First-principles data

Crystal & Space group & System & Method & Remark & Substitution energy [eV] \\
\hline
monoclinic Ba1 O4 Te1 & P2$_{1}$/c, No. 14 & Se incorporated on the O sublattice (SeO) (site 3 of 4), 1 in 32 & MACE-MPA-0 (machine-learned potential) & doubtful & 3.62 \\
tetragonal Au1 Ba1 Ge1 Zn2 & I4mm, No. 107 & In incorporated on the Au sublattice (InAu), 1 in 5 & PBEsol & - & 0.56 \\
La3FeAl3Si2 & P31m & As substituting for Si, 1 in 6 & LDA & - & -1.31 \\
tetragonal Ca1 La4 Te5 & I4/m, No. 87 & P incorporated on the Te sublattice (PTe) (next to 1 Ca and 5 La), 1 in 15 & HSE06 & doubtful: it includes the strain energy of another functional's geometry & -0.30 \\
tetragonal Al1 Ir3 V2 & P4/mmm, No. 123 & Zn incorporated on the Al sublattice (Zn$_\text{Al}$), 1 in 4 & rVV10 & doubtful: it includes the strain energy of another functional's geometry & 1.30 \\
trigonal Au1 Ga2 Pt1 & P$\bar{3}$m1, No. 164 & Cu incorporated on the Au sublattice (CuAu), 1 in 9 & PBEsol & - & 0.50 \\
tetragonal Sn2 Ta1 & I4/mcm, No. 140 & Ga incorporated on the Sn sublattice (GaSn), 1 in 16 & HSE06 & - & -0.07 \\
MoRu4Ni3 & Pmm2 & Mn substituting for Ru (next to 4 Mo, 4 Ni and 4 Ru), 1 in 16 & PET-OMat-S (machine-learned potential) & - & -0.10 \\
monoclinic S3 Ti1 & P2$_{1}$/m, No. 11 & Ir incorporated on the S sublattice (IrS) (site 2 of 3), 1 in 24 & optB88-vdW & doubtful: it includes the strain energy of another functional's geometry & 3.01 \\
monoclinic Ag1 Au1 In5 Ni5 & Cm, No. 8 & Cu incorporated on the Ni sublattice (CuNi) (site 1 of 3), 1 in 15 & TM & doubtful: it includes the strain energy of another functional's geometry & 0.25 \\
monoclinic In2 N8 Sc3 Y3 & P2/m, No. 10 & P incorporated on the N sublattice (PN) (next to 1 In, 2 Sc and 3 Y), 1 in 16 & SCAN+rVV10 & doubtful: it includes the strain energy of another functional's geometry & 2.71 \\
Ta2Si & I4/mcm & Cd substituting for Si, 1 in 8 & r²SCAN & - & 3.71 \\
tetragonal Ge3 Mn1 Ru4 & I4/mmm, No. 139 & Al incorporated on the Ge sublattice (AlGe) (14-fold site), 1 in 12 & r²SCAN & doubtful: it includes the strain energy of another functional's geometry & -1.27 \\
monoclinic Bi2 Ir1 Sc4 & C2/c, No. 15 & Cu incorporated on the Ir sublattice (CuIr), 1 in 4 & SevenNet-l3i5 (machine-learned potential) & - & 1.66 \\
TaB & Cmcm & Cd substituting for Ta, 1 in 14 & WC & doubtful: it includes the strain energy of another functional's geometry & 4.45 \\
ScAu5 & P-62m & Cu substituting for Au (next to 10 Au and 2 Sc), 1 in 30 & r²SCAN & - & 0.13 \\
monoclinic As1 Sb1 Sn1 Zn1 & Cc, No. 9 & Pb incorporated on the Sn sublattice (PbSn), 1 in 8 & PBEsol & - & 0.56 \\
orthorhombic Ge1 Te4 Ti1 & Cmc2$_{1}$, No. 36 & Se incorporated on the Te sublattice (SeTe) (site 4 of 4), 1 in 24 & r²SCAN+D3(BJ) & - & -0.38 \\
tetragonal Co2 Si2 Zr1 & I4/mmm, No. 139 & W incorporated on the Zr sublattice (WZr), 1 in 5 & TM & - & 3.26 \\
monoclinic Ge2 Se3 Sn2 Te1 & Pm, No. 6 & Bi incorporated on the Se sublattice (BiSe) (site 4 of 6), 1 in 12 & r²SCAN+rVV10 & - & 1.89 \\
tetragonal Ag1 Pt2 Sc1 & I4/mmm, No. 139 & Cd incorporated on the Ag sublattice (CdAg), 1 in 8 & HSE06 & - & -0.50 \\
Ba2In2Bi2P & C2/m & Sn substituting for Bi, 1 in 8 & PET-OMat-S (machine-learned potential) & - & 0.13 \\
Ge2Bi2Te5 & R3m & Sb substituting for Ge (site 2 of 2), 1 in 8 & rVV10 & - & 0.43 \\
Rb2KMnF6 & I4/m & S substituting for F (4-fold site), 1 in 18 & r²SCAN+rVV10 & - & 4.15 \\
WSnS2Te2 & Cm & As substituting for Te (9-fold site), 1 in 12 & HSE06 & doubtful: it includes the strain energy of another functional's geometry & -0.12 \\
tetragonal Ba2 O6 Ru1 Ta1 & P4/mmm, No. 123 & N incorporated on the O sublattice (NO) (next to 2 Ta), 1 in 24 & optB86b-vdW & doubtful: it includes the strain energy of another functional's geometry & 3.49 \\
tetragonal Hg3 S4 Sn1 & I$\bar{4}$2m, No. 121 & Cu incorporated on the Sn sublattice (CuSn), 1 in 4 & r²SCAN & - & -0.70 \\
SnGe5Si2 & Pmm2 & Pb substituting for Sn, 1 in 4 & MS0 & doubtful: it includes the strain energy of another functional's geometry & 0.64 \\
orthorhombic C3 Mo4 Si1 & Pmm2, No. 25 & Ga incorporated on the Si sublattice (GaSi), 1 in 4 & r²SCAN & - & 1.51 \\
monoclinic Mg1 S2 Te2 Zn3 & Pm, No. 6 & Se incorporated on the S sublattice (SeS) (next to 1 Mg and 3 Zn), 1 in 8 & r²SCAN & - & 0.21 \\
IrSn & P-3m1 & Si substituting for Sn, 1 in 18 & r²SCAN & - & -0.74 \\
rhombohedral O8 Sr1 Ti4 & R$\bar{3}$m, No. 166 & Zr incorporated on the Ti sublattice (ZrTi) (site 1 of 2), 1 in 8 & HSE06 & - & -0.21 \\